## a free-standing (011) film of 6 cation layers cut from polar orthorhombic (Pca21) ZrO2, polar axis c, with 3 H2O taken up on each face and 1 × (H⁺ taken off on the positive face and H⁺ added on the negative face) per 38 Å² cell
r2SCAN+rVV10 results
remark: not checked against measurements
mean length of the bonds from OH to its 3 coordinating metal ions at the positive polar termination: 2.28 angstrom
mean q_Bader of OH bound to 3 cations (P+ surface): -0.70 e